First-principles data

AgCuCs₄As₂ (space group C2/m) / PBEsol / m_h* (harmonic average over directions) 0.949 mₑ / Hill shear modulus 6.22 GPa / Young's modulus (Voigt–Reuss–Hill average) 16.74 GPa / maximum phonon frequency at Γ (simulation cell) 264.0 cm^-1 / ΔE_mix vs. Cmcm Cs₂AgAs and Cmcm Cs₂CuAs 1.853 meV per atom / Poisson's ratio from the Hill-averaged bulk and shear moduli 0.347
Cu₇Ag₂ (space group I4/mmm), (101)-oriented surface, 10.9 Å film / vdW-DF3-opt1 (remark: doubtful: it includes the strain energy of another functional's geometry) / E_surf 1.65 J/m2
Al₂Zn₂Pd₃ (space group R3̄m), (101̄1)-oriented surface, 10.8 Å film / mTASK / E_vac − E_F 3.61 eV
Cu₅AuPt₆ (space group Immm), (001)-oriented surface, 11.6 Å film / GAM (remark: doubtful) / density of states within about 0.2 eV of the Fermi energy 0.874 states/eV per atom
CuC₄N₂H₄Cl₂, neutral C-on-N antisite (CN) in a sheet, 26-atom cell / r²SCAN / CBM depth below vacuum 4.89 eV
Cd₂BaLi₂Ge₂ (space group R3̄m) / LDA / calculated E_g 0.00 eV
Al₂Ga₂As₃Sb (space group Cm), neutral Ga vacancy (VGa) (site 1 of 4), 48-atom cell / PBEsol (remark: doubtful: the moment doesn't fit the electron count, so bands are partly filled on this k-mesh) / total spin magnetic moment of the cell 0.585 μ_B / max. atomic spin moment m_s 0.076 μ_B
Cu₂YSb₂S₂O₄ (space group I4/mmm), neutral Cu vacancy (VCu), 44-atom cell, from the pure elements / r²SCAN+D3(BJ)-ATM+SOC (remark: doubtful: it includes the strain energy of another functional's geometry) / formation enthalpy 1.03 eV
Y3Ag2In (space group P4/mmm), (101) surface, 13.7 Å film / HSE06 / calculated E_g 0.00 eV
Co2Ni (space group I4/mmm), (100) surface, 4.9 Å film / r²SCAN / E_vac − E_F 4.53 eV
BeCsF₃ (space group P2₁2₁2₁), (100)-oriented surface, 9.6 Å film / HSE06 / calculated E_g 7.79 eV
Mo₃S₅Te, Se dopant on a S site (SeS) (site 3 of 5) in a sheet, 1 in 15 / PBEsol (remark: doubtful) / CBM depth below vacuum 3.67 eV
NiCoMo₂Si₂ (space group R3m), Sn dopant on a Si site (SnSi) (4-fold site), 1 in 8 / LDA (remark: doubtful: it includes the strain energy of another functional's geometry) / substitution energy E_sub 0.83 eV
Cu₄Ag (space group C2/m), (001)-oriented surface, 4.1 Å film / r²SCAN / density of states within about 0.2 eV of the Fermi energy 0.287 states/eV per atom
Ca2Pt2Cd, (010) film, about 9 Å thick, with Pd for the outermost Pt / BLYP / E_vac − E_F 2.59 eV
LiCsTeCl₆ (space group P312) / PBEsol / direction-averaged optical dielectric constant 3.087 / long-wavelength index of refraction (isotropic average) 1.757 / birefringence Δn (n_e − n_o) -0.129
Nb₃Si₂ (space group P4/mbm), Sc dopant on a Nb site (ScNb) (6-fold site), 1 in 18 / HSEsol / density of states within about 0.4 eV of the Fermi energy 0.407 states/eV per atom
Sr2Pd3AuSnGe3 (space group Cm) / HSE06 / density of states within about 0.4 eV of the Fermi energy 0.386 states/eV per atom
ordered HgS₀.₄Te₀.₆ (space group I4̄m2) / PBEsol / bulk modulus B_0 48 GPa
Pb2CdS3 (space group Imm2), (100) surface, 10.6 Å film / r²SCAN / ionization potential (IP) 4.56 eV
PtCo₂Si₂ (space group P4/mbm), (100)-oriented surface, 9.9 Å film / HSE06 (remark: doubtful) / E_vac − E_F 4.87 eV
AgRh₄La₂As₃ (space group C222) / LDA / density of states within about 0.4 eV of the Fermi energy 0.584 states/eV per atom
AlCu₂Ni (space group I4/mmm), (100)-oriented surface, 5.3 Å film / HSE06 / density of states within about 0.2 eV of the Fermi energy 0.309 states/eV per atom
Tl₆SePo₂ (space group C2/m), (001)-oriented surface, 8.2 Å film / HSE06 / calculated E_g 0.32 eV
Al2B4As3PSb2 (space group Cm) / PET-OMAD-S (machine-learned potential) / formation energy per atom 0.08 eV atom⁻¹
HgP2 (space group P43212), (001) surface, 4.9 Å film / HISS / calculated direct gap E_g,dir 2.372 eV
Mg₂SrAs₂ (space group P3̄m1), (101̄1)-oriented surface, 13.5 Å film / LDA (remark: doubtful: it includes the strain energy of another functional's geometry) / E_surf 0.68 J/m2
TiCoNiZn (space group F-43m) / HISS / density of states within about 0.2 eV of the Fermi energy 0.622 states/eV per atom / avg. Fermi velocity v_F 3.956 10⁵ m/s
monoclinic barium iridium trioxide (space group C2/m), N dopant on an O site (NO) (site 1 of 6), 1 in 18 / SevenNet-l3i5 (machine-learned potential) / substitution energy E_sub 3.02 eV
In₃Au₅ (space group Cmcm), Pb dopant on an In site (PbIn) (7-fold site), 1 in 12 / HSE06 / density of states within about 0.4 eV of the Fermi energy 0.268 states/eV per atom
InAl3GaP3As2 (space group Cm) / PET-MAD-S 1.6 (machine-learned potential) / V/N 22.4 Å3/atom
CrFe2Al (space group P4/mmm), (110) surface, 3.9 Å film / SevenNet-l3i5 (machine-learned potential) / E_surf 2.20 J/m2